- Li5AgS4 in C2/m: DFT (r2SCAN) onset energy of strong light absorption (abs. coeff. 10/μm) 1.131 eV, reflectivity R(λ = 589 nm) 25.95 %, index of refraction at 589 nm 1.833, extinction coefficient at 589 nm 1.370, index of refraction at 193 nm 2.151, extinction coefficient at 193 nm 0.696
- Ag2Cr2SnS6 in C2/c: DFT (r2SCAN) net magnetic moment μ 0.55 μB per atom
- ScPb2TaO6 in P4/mmm: DFT-LDA (remark: doubtful: it includes the strain energy of another functional's geometry) formation energy from the elements -2.76 eV/atom
- TiNbV2N4 in P4/mmm: MVS density of states N(E) averaged over approximately E_F ± 0.2 eV 0.702 states/eV per atom
- BaLaPt in P4/nmm: SOGGA atomic volume 32.2 A^3/atom
- HfMo2 in Fd-3m: vdW-DF-cx (remark: doubtful: the average over energy may be far from the value at the Fermi level itself, and can even change the other way) density of states N(E) averaged over approximately E_F ± 0.2 eV 0.531 states/eV per atom
- TiRu3 in Imm2, in the CrRu3 lattice: DFT (r2SCAN) density of states N(E) averaged over approximately E_F ± 0.2 eV 0.855 states/eV per atom, average band velocity magnitude at E_F 4.199 10⁵ m/s
- CClN in I4mm, at 4 GPa: PET-OMAD-S+D3(BJ) (machine-learned potential) lowest Γ-point phonon frequency excluding acoustic modes (imaginary reported as negative) 196.9 cm⁻¹
- MgY2Ag in P4mm: WC calculated bandgap 0.00 eV
- HgIrF6 in R-3: DFT-LDA density of states N(E) averaged over approximately E_F ± 0.2 eV 0.813 states/eV per atom, near-E_F spin polarization -66.50 %
- In3GaAs3P in P4/mmm, +2.4% biaxial strain in the (001) plane, other dimensions held: SCAN calculated bandgap 0.00 eV
- ordered Cs2Mg0.5Cd0.5Si in C2/m: DFT (r2SCAN) D_calc 3.616 g/cm3, nearest-neighbor distance averaged over all atoms 3.246 Å, lattice constant a 8.542 Å, lattice parameter b 11.74 Å, lattice constant c 6.636 Å, conventional unit cell angle β 90.08 deg